DFT results

crystal	space group	functional	remark	energy of formation [eV per atom]
Mg2Sn2SSe3	Pmm2, #25	MACE-MPA-0 (machine-learned potential)	-	-0.80
strontium calcium lead oxide (SrCaPb2O6)	Pmc21, #26	SOGGA11	doubtful: it includes the strain energy of another functional's geometry	-1.36
tungsten titanium vanadium carbide (WTi2VC4)	R3m, #160	r2SCAN+SOC	doubtful: it includes the strain energy of another functional's geometry	-0.65
zirconium silicide (Zr2Si3)	Fdd2, #43	HSE	doubtful: it includes the strain energy of another functional's geometry	-0.66
tungsten ruthenium silicide (WRu2Si)	P4/mmm, #123	GGA-PBEsol	-	-0.40
ZrTaTi2	Fm-3m	optB88-vdW	-	0.11
cesium lanthanum scandium sulfide (Cs3La2ScS6)	Cm, #8	WC	-	-1.98
Ba2ZnAu intermetallic	P3m1, #156	WC	-	-0.12
HfNi6Sn intermetallic	P4/mmm, #123	PET-OMat-S (machine-learned potential)	-	-0.36
SrGdO4	Cm	r²SCAN	-	-2.51
ZrPtCu2 intermetallic	P4/mmm, #123	HSE	-	-0.33
Zr6RhSn	Pm-3	LDA	-	-0.40